When CaSc2Ni3 (P4/mmm) is calculated with r2SCAN, the interband ε2 at 0.5 eV is 47, the interband ε2 at 0.75 eV is 34, the interband ε2 at 1 eV is 26, the interband ε2 at 1.25 eV is 15, the interband ε2 at 1.5 eV is 9.4 and the interband ε2 at 2 eV is 8.2.